## diamond-cubic germanium (#227), manganese in an interstitial position (Mnᵢ), at the measured lattice, charge +1, spin 2, about C3v symmetry, nucleus: Ge with 4 Ge at 2.43 to 2.51 Å and 1 Mn at 2.59 Å, 2.59 Å from the atom with the most spin, mean of 3 alike
DD-PBE0 on HSE06 geometries results
remark: the isotropic part lacks core polarization
isotropic component of the germanium-73 hyperfine tensor: 1.17 MHz
anisotropic ⁷³Ge hyperfine coupling constant b (A∥ = a + 2b): 0.53 MHz